Simulation summary

Ta10Ge7 (P-31m, No. 162), (11-20) slab, 7.7 Å thick by HSE06 (remark: doubtful: it includes the strain energy of another functional's geometry) → E_surf 2.2 J m-2
Bi2Ge2O7 (C2/m, No. 12), (110) slab, 5.7 Å thick by r2SCAN+D3(BJ) → E_surf 0.8 J m-2
V7W2Mo2 (C2/m, No. 12), (001) slab, 5.7 Å thick by r2SCAN+rVV10 (remark: doubtful: it includes the strain energy of another functional's geometry) → E_surf 3.5 J m-2
ZrPd5Zn4 (P4/mmm, No. 123), (110) slab, 8.5 Å thick by HSEsol (remark: doubtful: it includes the strain energy of another functional's geometry) → E_surf 1.6 J m-2
TaNb2Ge2 (P4/mbm), (100) surface, 3.4 Å film by HSEsol (remark: doubtful: it includes the strain energy of another functional's geometry) → E_surf 2.8 J m-2
BaLa2Co (P-3m1), (11-20) surface, 10.1 Å film by r2SCAN+rVV10 → E_surf 0.8 J m-2
HfZr2Ag (P4/mmm, No. 123), (110) slab, 6.7 Å thick by r2SCAN+D3(BJ)-ATM → E_surf 2.0 J m-2
V3Ru2Ga2 (R-3m, No. 166), (10-11) slab, 3.6 Å thick by PET-OMAD-S (machine-learned potential) → E_surf 2.6 J m-2
Cs2NaScH6 (Fm-3m, No. 225), (110) slab, 6.3 Å thick by r2SCAN → E_surf 0.3 J m-2
Ti2PtNi2 (P4/mbm, No. 127), (100) slab, 10.1 Å thick by r2SCAN → E_surf 2.4 J m-2
ScTi2N2 (Immm, No. 71), (010) slab, 6.2 Å thick by r2SCAN → E_surf 1.8 J m-2
Ir8Cu (I4/mmm, No. 139), (100) slab, 8.1 Å thick by PET-MAD-S 1.6 (machine-learned potential) → E_surf 2.9 J m-2
PdAuSnSb (P3m1, No. 156), (11-20) slab, 6.3 Å thick by HSE06 (remark: doubtful: it includes the strain energy of another functional's geometry) → E_surf 0.8 J m-2
InSn (P-6m2, No. 187), (11-20) slab, 9.7 Å thick by rVV10 (remark: doubtful: it includes the strain energy of another functional's geometry) → E_surf 0.5 J m-2
CuAlGe (F-43m, No. 216), (110) slab, 8.1 Å thick by r2SCAN → E_surf 1.0 J m-2
Ga2AlNP2 (I-4m2), (100) surface, 3.6 Å film by AM05 (remark: doubtful: it includes the strain energy of another functional's geometry) → E_surf 0.7 J m-2
FeCo3 (P-3m1, No. 164), (10-10) slab, 10.6 Å thick by SevenNet-l3i5 (machine-learned potential) → E_surf 2.2 J m-2
Ba5Ag (P4/mmm, No. 123), (110) slab, 5.9 Å thick by PBEsol → E_surf 0.4 J m-2
TiPdAl (P63/mmc, No. 194), (10-10) slab, 3.8 Å thick by EAM (force field) → E_surf 1.4 J m-2
NbNiGe (I4/mmm, No. 139), (001) slab, 12.9 Å thick by r2SCAN → E_surf 2.0 J m-2
KVCl6 (F-43m), (110) surface, 13.6 Å film by HSE06 → E_surf 0.0 J m-2
Pt4AuSn (P21/m, No. 11), (001) slab, 20.8 Å thick by r2SCAN+SOC (remark: doubtful: it includes the strain energy of another functional's geometry) → E_surf 1.1 J m-2
Ba9Ga4 (I4/m), (101) surface, 10.4 Å film by r2SCAN → E_surf 0.3 J m-2
V5Al2 (C2/m, No. 12), (100) slab, 13.7 Å thick by PBEsol → E_surf 2.6 J m-2